First-principles data

Sc<sub>2</sub>SbTe (P4/mmm, tetragonal), substitutional S impurity at the Te site (S<sub>Te</sub>), 1 in 8 by r2SCAN+SOC (remark: doubtful) -> electronic DOS in a window of about ±0.4 eV centered on the Fermi energy 0.467 states/eV per atom